DFT results

With DFT (r2SCAN), we obtain for a WSi2/Si(110) Schottky junction, with Al segregation an interface energy of 1.55 J/m².
Calculations on the AlGaAs (50% Al)/InAlAs (6.25% In) heterojunction, strained to Al0.6875Ga0.3125As (001) with HSE06 with spin–orbit coupling yield an electron barrier from the first layer into the second of -0.237 eV, a hole barrier from the first layer into the second of 0.225 eV, a computed first layer's gap of 1.951 eV and a computed second layer's gap of 1.939 eV.
Calculations on Be in place of Si at the interface of GaP on Si(001) (1.69×10¹⁴ per cm²) with hybrid DFT (HSE06) yield a segregation energy (from the interior of Si) of -1.20 eV.
Calculations on a TaSi2/Si(001) Schottky junction, with Zn segregation with DFT (r2SCAN) yield an interface energy of 1.62 J/m².
With HSE06 with spin–orbit coupling, we obtain for GaAs/Zn0.375Mg0.625S on GaAs(110) a hole barrier from the first layer into the second of 2.143 eV, a computed first layer's gap of 1.304 eV and a computed second layer's gap of 3.755 eV.
Calculations on In2Se3-oct on TiNBr with r²SCAN+rVV10 with HSE06 band edges yield an electron barrier from the lower sheet into the upper of -0.059 eV.
With r²SCAN+rVV10 with HSE06 band edges, we obtain for MgS(100) (Fm-3m) contacted by Ir(100) (Fm-3m) (remark: this method failed a lab check: a barrier's change between two metals on one substrate) an electron barrier of 1.21 eV and a hole barrier of 2.62 eV.
With DFT (r2SCAN), we obtain for a Ca/Ge(111) Schottky junction an interface energy of -2.27 J/m².
Calculations on an ErPt3/Ge(001) Schottky junction with DFT (r2SCAN) yield an interface energy of 0.11 J/m².
With r²SCAN+rVV10 with HSE06 band edges, we obtain for MgF2(101) (P42/mnm) with a ZnSiO3(100) (C2/c) overlayer a valence offset (film less substrate) of 1.48 eV and a conduction offset (film less substrate) of -2.61 eV.
Calculations on a BaSe3(100) (P-421m)/Cs2PtC2(11-20) (P-3m1) stack with r²SCAN+rVV10 yield a work of separation of 0.49 J/m², a shortest distance across of 3.42 Å and an interface dipole of 2.04 eV.
Calculations on a SnS2/Mo0.75W0.25S2 van der Waals heterostructure with HSE06 with r²SCAN's spin-orbit shift yield a computed lower sheet's gap of 2.064 eV and a computed upper sheet's gap of 2.457 eV.
Calculations on a TeO2(110) (P41212)/Fe(110) (Im-3m) stack with r²SCAN+rVV10 (remark: this method missed its lab check) yield an electronic permittivity of the film along the normal of 5.03.
Calculations on a Mo2GaC(10-10) (P63/mmc)/CdSnAs2(101) (I-42d) stack with r²SCAN+rVV10 yield a shortest distance across of 2.57 Å and an interface dipole of -0.43 eV.
Calculations on In-for-Ga substitution at the Pt/GaN interface, Pt(311) on GaN(10-10) (areal density 0.67 × 10¹⁴ cm⁻²) with DFT (r2SCAN) (remark: an idealized interface; this method failed its lab check on Si and Ge) yield a segregation energy (from the interior of GaN) of -0.75 eV and a shift of the electron barrier (doped less clean) of 0.04 eV.
With r²SCAN with HSE06 band edges, we obtain for a Fe/Ga2AsSb(110) Schottky junction (remark: this method failed a lab check: a barrier's change between two contacts on one III–V crystal; this method failed a lab check: a barrier's change between two nitrides or other such compounds on Si or Ge) an electron barrier of 0.06 eV and a hole barrier of 0.35 eV.
Calculations on the InGaAs (18.75% In)/GaAsSb (37.5% Sb) heterojunction, strained to In0.3125Al0.6875As (001) with HSE06 with spin–orbit coupling yield an electron barrier from the first layer into the second of 0.272 eV, a hole barrier from the first layer into the second of -0.332 eV, a computed first layer's gap of 0.840 eV and a computed second layer's gap of 0.780 eV.
Calculations on Gd2O3(110) (Ia-3) with a TlBr(110) (Pm-3m) overlayer with r²SCAN+rVV10 with HSE06 band edges (remark: 4f levels left out) yield a valence offset (film less substrate) of 1.41 eV and a conduction offset (film less substrate) of -2.13 eV.
Calculations on Cr3Si on Si(110), with segregated Zr with DFT (r2SCAN) yield an interface energy of 0.98 J/m².
Calculations on P4/nmm PrSF(001) on Cmme Pb2OClF(010) with r²SCAN+rVV10 yield a work of separation of 0.57 J/m², a shortest distance across of 2.88 Å and an interface dipole of 0.18 eV.
Calculations on a Bi2Al4O9(010) (Pbam)/ZnSe(110) (F-43m) stack with r²SCAN+rVV10 yield a work of separation of 0.39 J/m², a shortest distance across of 1.98 Å and an interface dipole of -1.31 eV.
With r²SCAN+rVV10, we obtain for the AgMg(110)–B-terminated NbB2(0001) interface a work of separation of 2.60 J/m², a work of adhesion (at most twice the metal's surface energy) of 2.18 J/m², a contact angle of 0 degrees and a spacing of 2.01 Å.
With r²SCAN with HSE06 band edges, we obtain for VRh on AlN(10-10) (remark: this method failed its lab check) an electron barrier of 2.74 eV and a hole barrier of 2.87 eV.
With r²SCAN+rVV10, we obtain for a HfIr3(110) (Pm-3m)/ZnGeAs2(110) (I-42d) stack (remark: this method failed a lab check: work of separation) a work of separation of 3.56 J/m².
Calculations on P4/mbm YB4(100) on P63/mmc Sc2O2S(0001) with r²SCAN+rVV10 yield a shortest distance across of 2.19 Å and an interface dipole of 0.10 eV.
With DFT (r2SCAN), we obtain for Pd2As on AlN(000-1) an interface energy of 2.12 J/m².
With DFT (r2SCAN), we obtain for crystalline Ru3Pd on amorphous Al2O3 with 7 O/nm² between them (remark: a learned potential made the glass) a work function of the parted electrode of 6.133 eV and a unrelaxed work of separation of 1.455 J/m².
With r²SCAN+rVV10, we obtain for a BN(110) (F-43m)/W(110) (Im-3m) stack (remark: an idealized interface; this method failed its lab check) an inverse interface capacitance with frozen ions of -1.3 m²/F and an added equivalent oxide thickness with frozen ions of -0.4 Å.
With r²SCAN+rVV10 with HSE06 band edges, we obtain for the Al3Sc(111)–CaF2(110) interface an electron barrier of 3.49 eV.
With DFT (r2SCAN), we obtain for NbGe2 on H-terminated diamond(110) an interface energy of 0.61 J/m².
With DFT (r2SCAN), we obtain for type-A CoSi2 contact on Si(111), CoSi2(111)∥Si(111), with C dopant atoms on interfacial Si sites (areal density 1.95 × 10¹⁴ cm⁻²) (remark: another sort of site lies lower; the contact is strongly strained; a lone dopant may differ; an idealized interface; this method failed its lab check) a segregation energy (from the interior of Si) of -0.07 eV, a segregation energy (from the interior of CoSi2) of -1.73 eV and a partition energy (inside CoSi2 less inside Si) of 1.66 eV.
Calculations on a Zr3Ir/InGaP2(110) Schottky junction with DFT (r2SCAN) yield an interface energy of -0.55 J/m².